Computed values

antimony oxybromide (SbOBr) (No. 54) was studied in r²SCAN with independent particles and HSE06's gap, at 589 nm, where its optical birefringence at λ = 589 nm (provided ħω is below the direct bandgap) equals 0.107 and its sub-direct-gap refractive index n(589 nm) equals 2.34. KWSbO6 (Imma) was studied in r²SCAN with independent particles and HSE06's gap, at 589 nm, where its optical birefringence at λ = 589 nm (provided ħω is below the direct bandgap) equals 0.077 and its sub-direct-gap refractive index n(589 nm) equals 2.04. Within r²SCAN with independent particles and HSE06's gap, at 589 nm, BaCu2O2 (No. 141) is found to have an optical birefringence at λ = 589 nm (provided ħω is below the direct bandgap) of 0.048 and a sub-direct-gap refractive index n(589 nm) of 2.37. InNa3S4Si (No. 4) was studied in r²SCAN with independent particles and HSE06's gap, at 589 nm, where its optical birefringence at λ = 589 nm (provided ħω is below the direct bandgap) equals 0.092 and its sub-direct-gap refractive index n(589 nm) equals 2.25. Within r²SCAN with independent particles and HSE06's gap, at 589 nm, double perovskite LiO6ReSr2 (No. 225) is found to have an optical birefringence at λ = 589 nm (provided ħω is below the direct bandgap) of 0.000 and a sub-direct-gap refractive index n(589 nm) of 2.36. Within r²SCAN+rVV10 with independent particles and HSE06's gap, at 589 nm, cesium dibromochloride (CsBr2Cl) (No. 62) is found to have an optical birefringence at λ = 589 nm (provided ħω is below the direct bandgap) of 0.726 and a sub-direct-gap refractive index n(589 nm) of 2.07. Within r²SCAN with independent particles and HSE06's gap, at 589 nm, O5Sb4 (No. 119) is found to have an optical birefringence at λ = 589 nm (provided ħω is below the direct bandgap) of 0.012 and a sub-direct-gap refractive index n(589 nm) of 2.27. Within r²SCAN with independent particles and HSE06's gap, at 589 nm, Hg3Ge2O5 (C2) is found to have an optical birefringence at λ = 589 nm (provided ħω is below the direct bandgap) of 1.562 and a sub-direct-gap refractive index n(589 nm) of 2.89.